Calculated properties

gaseous SnBr4, name: tin tetrabromide; ωB97M-V without VV10//ωB97X-D3(BJ); dipole moment 0.01 D
gaseous OsO2(HCOO)(OH); ωB97X-D3(BJ); dipole moment 2.92 D
gaseous GaAsC12H28, the monomer of Ga2(C8H18As)2(Et)4 (C8H18As has SMILES CC(C)(C)[As-]C(C)(C)C), from the crystal with space group P2/c, 2 formula units per primitive cell, hypothetical packing copied from the In analogue; rev-vdW-DF2; dipole moment 1.17 D; lowest harmonic wavenumber 25 cm-1
gaseous Rh(acac)(C4H6), C4H6: butadiene, acac: acetylacetonato; PBE0-D3(BJ); dipole moment 1.06 D; E_HOMO -6.00 eV; computed H-L gap 4.99 eV; zero-point vibrational energy 530.3 kJ mol⁻¹; S°(298 K) 473 J/(mol K); harmonic frequency of the strongest IR band 1640 cm-1
gaseous Ta(NEt)H3; PBE0-D3(BJ); dipole moment 0.29 D; E_HOMO -7.75 eV; computed H-L gap 5.93 eV; zero-point vibrational energy 237.7 kJ mol⁻¹; S°(298 K) 348 J/(mol K); harmonic frequency of the strongest IR band 1826 cm-1
Te–Hf pair (neutral atoms, isolated), lowest state found, a positive value means Hf is the positive end of the dipole; scalar-relativistic r2SCAN; dipole moment at R = 0.4 Å 2.47 D; dipole moment at R = 0.45 Å 3.10 D; dipole moment at R = 0.5 Å 4.32 D; dipole moment at R = 0.6 Å 6.03 D; dipole moment at R = 0.7 Å 5.29 D; dipole moment at R = 0.8 Å 4.62 D
gaseous TaF5, the monomer of Ta4F20, from the crystal with space group C2/m, 1 formula unit per primitive cell; rev-vdW-DF2; dipole moment 0.00 D; lowest harmonic wavenumber 102 cm-1
gaseous N2H4, name: hydrazine; ωB97M-V without VV10//ωB97X-D3(BJ); dipole moment 1.93 D; mean electronic polarisability at zero frequency 3.37 Å³
gaseous P(CH3)3; PBE0-D3(BJ); electric dipole moment 1.29 D; E_HOMO -6.33 eV; computed H-L gap 6.17 eV; ZPE 295.4 kJ mol⁻¹; S°(298 K) 315 J/(mol K)
gaseous Ti(NEtMe)3, name: tris(ethylmethylamido)titanium; ωB97M-V without VV10//ωB97X-D3(BJ); dipole moment 0.04 D
gaseous Hf(OMe)4(NHMe2); PBE0-D3(BJ); dipole moment 1.49 D; E_HOMO -7.12 eV; computed H-L gap 6.84 eV; zero-point vibrational energy 683.8 kJ mol⁻¹; S°(298 K) 645 J/(mol K); harmonic frequency of the strongest IR band 1193 cm-1
gaseous Co(hfac)2, hfac: hexafluoroacetylacetonato; PBE0-D3(BJ); dipole moment 0.00 D; E_HOMO -8.22 eV; computed H-L gap 5.05 eV; zero-point vibrational energy 355.4 kJ mol⁻¹; S°(298 K) 722 J/(mol K); harmonic frequency of the strongest IR band 1243 cm-1
gaseous WHCp2(OH); ωB97X-D3(BJ); dipole moment 2.23 D
V–Zn pair (neutral atoms, isolated), lowest state found, a positive value means Zn is the positive end of the dipole; scalar-relativistic r2SCAN; dipole moment at R = 0.25 Å -0.31 D; dipole moment at R = 0.3 Å 0.52 D; dipole moment at R = 0.35 Å -2.05 D; dipole moment at R = 0.4 Å -3.21 D; dipole moment at R = 0.45 Å -3.55 D; dipole moment at R = 0.5 Å -3.12 D
gaseous CoOCl2, name: dichlorooxocobalt; ωB97M-V without VV10//ωB97X-D3(BJ); dipole moment 0.48 D
gaseous Mo(SiH3)2Cp2; ωB97X-D3(BJ); dipole moment 5.34 D
Al–Cr pair (neutral atoms, isolated), lowest state found, a positive value means Cr is the positive end of the dipole; scalar-relativistic r2SCAN; dipole moment at R = 1 Å 2.92 D; dipole moment at R = 1.1 Å 3.45 D; dipole moment at R = 1.2 Å 3.62 D; dipole moment at R = 1.3 Å 3.20 D; dipole moment at R = 1.4 Å 2.85 D; dipole moment at R = 1.5 Å 2.90 D
gaseous ScCp2(NCO); PBE0-D3(BJ); dipole moment 4.70 D; E_HOMO -6.58 eV; computed H-L gap 4.80 eV; zero-point vibrational energy 477.7 kJ mol⁻¹; S°(298 K) 480 J/(mol K); harmonic frequency of the strongest IR band 2325 cm-1
gaseous SiCl3(NC4H8), NC4H8: pyrrolidino; PBE0-D3(BJ); dipole moment 2.94 D; E_HOMO -7.17 eV; computed H-L gap 6.79 eV; zero-point vibrational energy 330.8 kJ mol⁻¹; S°(298 K) 440 J/(mol K); harmonic frequency of the strongest IR band 1134 cm-1
He–Sr pair (neutral atoms, isolated), lowest state found, a positive value means Sr is the positive end of the dipole; scalar-relativistic r2SCAN; dipole moment at R = 2.2 Å -2.37 D; dipole moment at R = 2.4 Å -2.29 D; dipole moment at R = 2.6 Å -2.07 D; dipole moment at R = 2.8 Å -1.79 D; dipole moment at R = 3 Å -1.49 D; dipole moment at R = 3.25 Å -1.14 D
gaseous AsI3; PBE0-D3(BJ); dipole moment 0.71 D; E_HOMO -7.53 eV; computed H-L gap 4.50 eV; zero-point vibrational energy 5.5 kJ mol⁻¹; S°(298 K) 380 J/(mol K); harmonic frequency of the strongest IR band 236 cm-1
gaseous V(O)H2, name: dihydridooxovanadium; ωB97M-V without VV10//ωB97X-D3(BJ); dipole moment 3.98 D
Al–Xe pair (neutral atoms, isolated), lowest state found, a positive value means Xe is the positive end of the dipole; scalar-relativistic r2SCAN; dipole moment at R = 0.25 Å 1.67 D; dipole moment at R = 0.3 Å 2.59 D; dipole moment at R = 0.35 Å 1.18 D; dipole moment at R = 0.4 Å -2.37 D; dipole moment at R = 0.45 Å -2.63 D; dipole moment at R = 0.5 Å -0.43 D
gaseous GeH3(CF3), name: (trifluoromethyl)germane; ωB97M-V without VV10//ωB97X-D3(BJ); dipole moment 2.36 D
gaseous OsO2F2, name: difluorodioxoosmium; ωB97M-V without VV10//ωB97X-D3(BJ); dipole moment 1.54 D
gaseous Au(CNtBu)(CF3) (CF3 has SMILES F[C-](F)F), from the crystal with space group P21/c, 8 formula units per primitive cell, an ordered model of a disordered crystal; rev-vdW-DF2; dipole moment 11.81 D; Au-C bond length (avg.) 2.012 Å
gaseous BCl2(OSiH3); PBE0-D3(BJ); dipole moment 1.76 D; E_HOMO -9.01 eV; computed H-L gap 8.33 eV; zero-point vibrational energy 96.7 kJ mol⁻¹; S°(298 K) 351 J/(mol K); harmonic frequency of the strongest IR band 1401 cm-1
H–Ga pair (neutral atoms, isolated), lowest state found, a positive value means Ga is the positive end of the dipole; scalar-relativistic r2SCAN; dipole moment at R = 1.2 Å -1.47 D; dipole moment at R = 1.3 Å -1.11 D
Sc–In pair (neutral atoms, isolated), lowest state found, a positive value means In is the positive end of the dipole; scalar-relativistic r2SCAN (remark: the basis may hold a barely bound electron too tightly); dipole moment at R = 0.25 Å 1.38 D
Ar–Zn pair (neutral atoms, isolated), lowest state found, a positive value means Zn is the positive end of the dipole; scalar-relativistic r2SCAN; dipole moment at R = 3 Å -0.72 D; dipole moment at R = 3.25 Å -0.43 D; dipole moment at R = 3.5 Å -0.25 D
Rb–Sn pair (neutral atoms, isolated), lowest state found, a positive value means Sn is the positive end of the dipole; scalar-relativistic r2SCAN; dipole moment at R = 0.7 Å -4.09 D; dipole moment at R = 0.8 Å -4.84 D; dipole moment at R = 0.9 Å -5.00 D; dipole moment at R = 1 Å -5.43 D; dipole moment at R = 1.1 Å -5.92 D; dipole moment at R = 1.2 Å -6.36 D
gaseous CoH2Cp(CO); ωB97X-D3(BJ); dipole moment 2.06 D